{"formula": "FeIn2AlO6", "sg": "P-6m2, #187", "xc": "derived from the RPA on the spins' coupling (on r2SCAN+U's orbitals)", "lead of the best antiparallel order over parallel spins by the RPA [meV per magnetic atom]": 195}
{"formula": "Ba2Mn2O5", "sg": "P1, #1", "xc": "r2SCAN meta-GGA", "formation energy [eV per atom]": -2.55}
{"formula": "ErMn2Ge2", "sg": "I4/mmm", "xc": "r2SCAN meta-GGA", "gain of a non-collinear order over the lowest collinear one [meV per magnetic atom]": 95.2, "gain of a non-collinear order with the crystal held [meV per magnetic atom]": 94.2, "gain of a non-coplanar order over the lowest flat or collinear one [meV per magnetic atom]": 0.0, "gain of the lowest order found, collinear or not, over the try's own [meV per magnetic atom]": 95.2, "angle between the nearest spins that lie on no one line [°]": 91, "lead of the lowest order, collinear or not, over parallel spins [meV per magnetic atom]": 145}
{"formula": "TiTa2O7", "sg": "C2/m, #12", "xc": "r2SCANh", "theoretical band gap [eV]": 2.87}
{"formula": "BaIr6B4", "sg": "P6/mmm", "xc": "r2SCAN meta-GGA", "net magnetic moment [μB per atom]": 0.00}
{"formula": "Ti2Fe3Al", "sg": "Cmcm, #63", "xc": "r2SCAN meta-GGA", "bulk modulus [GPa]": 134}
{"formula": "Mn3RuGaSb5", "sg": "P21/c, #14", "xc": "r2SCAN+rVV10", "formation energy [eV per atom]": -0.18}
{"formula": "AlGe", "sg": "Pmma", "xc": "r2SCAN meta-GGA", "net magnetic moment [μB per atom]": 0.00}
{"formula": "Ti2NbTc", "sg": "Fm-3m, #225", "case": "(310) surface plane", "xc": "r2SCAN meta-GGA", "remark": "perhaps lowered by a distortion", "surface energy [J/m²]": 2.06}
{"formula": "Li2Co2Pt5Ga3", "sg": "P4/nmm, #129", "xc": "r2SCAN meta-GGA", "formation energy [eV per atom]": -0.61}
{"formula": "double perovskite Gd2NiMnO6", "xc": "r2SCAN+U", "shear modulus [GPa]": 88, "Young's modulus [GPa]": 228}
{"formula": "FeP3N6", "sg": "P43212", "xc": "r2SCAN+rVV10", "net magnetic moment [μB per atom]": 0.00}
{"formula": "NbSn2Bi", "sg": "Pbcm, #57", "xc": "r2SCAN+rVV10", "volume [Å³ per atom]": 24.7}
{"formula": "Sc2B", "sg": "P-3m1, #164", "xc": "r2SCAN meta-GGA", "remark": "the magnetic order is undecided", "largest atomic moment [μB]": 0.45, "magnetisation [T]": 0.00, "size of the spin polarisation at Fermi level [%]": 0.00, "lead of parallel spins over the best other order [meV per magnetic atom]": -3}
{"formula": "CuRu2OI6", "sg": "P-1", "xc": "r2SCAN+rVV10", "net magnetic moment [μB per atom]": 0.02}
{"formula": "HfRh6Zn5", "sg": "Cmmm", "xc": "r2SCAN meta-GGA", "energy to give off solid Zn [eV per Zn atom]": 0.86, "mass that the first step gives off as Zn [%]": 11.6}
{"formula": "NaCa6Ni3O12", "sg": "C2, #5", "xc": "r2SCANh", "theoretical least direct gap [eV]": 1.94, "density [g/cm³]": 4.20, "energy above competing phases [meV/atom]": 14}
{"formula": "lithium aluminum hydride", "sg": "Pbcn, #60", "xc": "r2SCAN meta-GGA", "shear modulus [GPa]": 44, "Young's modulus [GPa]": 102}
{"formula": "MoMnCo2", "sg": "P42/mmc, #131", "xc": "r2SCAN meta-GGA", "largest atomic moment [μB]": 3.23, "magnetisation [T]": 0.00, "size of the spin polarisation at Fermi level [%]": 7, "lead of parallel spins over the best other order [meV per magnetic atom]": -53}
{"formula": "Ti2TaN2", "sg": "P-1, #2", "xc": "r2SCAN meta-GGA", "density [g/cm³]": 8.82, "energy above competing phases [meV/atom]": 11, "cohesive energy [eV/atom]": 6.94, "states at Fermi level [per eV per atom]": 0.40}
{"formula": "Na6Li2Co5MnW6O28", "sg": "Cm, #8", "xc": "r2SCAN+U", "remark": "the magnetic order is undecided", "largest atomic moment [μB]": 4.33, "magnetisation [T]": 0.04, "lead of parallel spins over the best other order [meV per magnetic atom]": -33}
{"formula": "Ti3V10O16", "sg": "P1, #1", "xc": "r2SCAN+U", "remark": "the magnetic order is undecided", "largest atomic moment [μB]": 2.18, "magnetisation [T]": 0.00}
{"formula": "InRhVO6", "sg": "Pm", "xc": "r2SCAN meta-GGA", "remark": "the magnetic order is undecided", "largest atomic moment [μB]": 0.43, "magnetisation [T]": 0.06, "size of the spin polarisation at Fermi level [%]": 12, "lead of parallel spins over the best other order [meV per magnetic atom]": -3}
{"formula": "Au6AlSi", "sg": "C2, #5", "xc": "r2SCAN meta-GGA", "volume [Å³ per atom]": 18.1}